Calculated properties

A Cr substitutional on Ga in beta-Ga<sub>2</sub>O<sub>3</sub> (octahedral Ga site, neutral, 3 unpaired electrons, averaged over directions) was studied in r2SCAN + T-matrix and Boltzmann transport (remark: this method missed its lab check; leaves out scattering by the defect's spin or reorientation), where its lattice thermal conductivity at 300 K (1e17 defects/cm³) equals 18.7 W/(m K), its lattice thermal conductivity at 300 K (1e18 defects/cm³) equals 18.7 W/(m K), its lattice thermal conductivity at 300 K (1e19 defects/cm³) equals 18.7 W/(m K), its lattice thermal conductivity at 300 K (1e20 defects/cm³) equals 18.3 W/(m K) and its lattice thermal conductivity at 300 K (1e21 defects/cm³) equals 15.7 W/(m K).
Within rev-vdW-DF2, SiBrN(CH<sub>3</sub>)<sub>2</sub>(ads) on TaSi<sub>2</sub>(10-12) with Si termination is found to have a shortest bond from adsorbate N to surface Si of 1.94 Å, a shortest bond from adsorbate Si to surface Si of 2.49 Å, a shortest bond from adsorbate Si to surface Ta of 2.61 Å, a longest C-N bond length within the adsorbate of 1.49 Å, a N-Si bond length within the adsorbate of 1.92 Å and a Si-Br bond length within the adsorbate of 2.31 Å.
The band of the Ge-H stretch of GeH2 bonded to two Si (the lower in wavenumber of 2 such; one mode per cell) at the reacting site before the step H* + H* → H2(g) (with one atom from each of two neighbouring top atoms that aren't dimerised (SiH-H and GeH-H); each site atom also has an outer H) on H-passivated Si(001)-2×1 (in-plane cell area of 2.4 nm²) was studied in rev-vdW-DF2, where its harmonic wavenumber equals 1999 cm-1.
Within PBEsol on r2SCAN+rVV10 geometries, Ruddlesden-Popper Ba3Hf2O7 (stress-free, space group I4/mmm, the ideal Ruddlesden-Popper cell's axes a ≤ b) (remark: not checked against measurements) is found to have a mean Born effective charge of O along a of -2.78 e, a mean Born effective charge of O along b of -2.78 e and a mean Born effective charge of O along c of -2.78 e.
Within ωB97M-V//ωB97X-D3(BJ), gaseous ZrCl2(OtBu) (name: (tert-butoxo)dichlorozirconium) (remark: not checked against measurements) is found to have a vertical ionization energy of 7.20 eV, an adiabatic ionization energy of 6.96 eV, a vertical electron affinity of 0.84 eV, an adiabatic electron affinity of 0.95 eV and an anion vertical detachment energy of 0.99 eV.
Within PBEsol ΔSCF on r2SCAN+rVV10 geometries, a Zn atom (bonded to 2 C, and to 2 O of the surface) of intact adsorbed ZnEt2 on hydroxyl-covered monoclinic HfO<sub>2</sub>(-111) with OH densities of 2.3 nm⁻² (terminal) and 2.3 nm⁻² (bridging) (areal coverage of 0.76 per square nanometer) (remark: its lab check passed, but had no case like this; its calibration, in a metal, may not carry over) is found to have a core-level Zn 2p3/2 binding energy (from the vacuum level of the adsorbate-free surface, calibrated to one measured line) of 1026.10 eV.
AlF adsorbed on Al/Ni-terminated NiAl(110) was studied in optB88-vdW//rev-vdW-DF2 (remark: the same calculation in rev-vdW-DF2 missed its lab check), where its adsorption energy (negative if bound) equals -2.09 eV and its formation energy (against Al(s), HF(g) and H2(g)) equals -2.24 eV.
Within rev-vdW-DF2//r2SCAN+rVV10, the reaction aniline → NHPh* + H* (by N-H scission) on bare tantalum(110) (A = 1.23 nm² per cell) (remark: r2SCAN+rVV10 missed its lab check on barriers) is found to have an activation barrier (from the adsorbed state) of 0.73 eV and a transition-state energy (relative to the separated reactants) of -2.41 eV.